Computed values

At the r2SCAN ΔSCF level, an O atom (neighbours Ga at 1.91 Å (which has 4 O), Zn at 2.03 Å (4 O), Ga at 2.13 Å (5 O), Ga at 2.21 Å (5 O); 3.1 Å from the defect) at an O vacancy (charge +2; the missing O was bonded to 2 Ga and 1 Zn; nearest metals Zn at 2.2 Å, Ga at 2.4 Å, Ga at 2.9 Å, Zn at 3.3 Å and Ga at 3.3 Å) in amorphous gallium zinc oxide with an atomic Ga:Zn ratio of 5:1 (remark: not checked against measurements; a learned potential made the glass; includes a lasting rearrangement of the glass; without the cell's charged background, about 0.2 eV higher per unit of positive charge) shows an oxygen 1s core-level binding energy minus its mean value in the film without defects of -0.09 eV.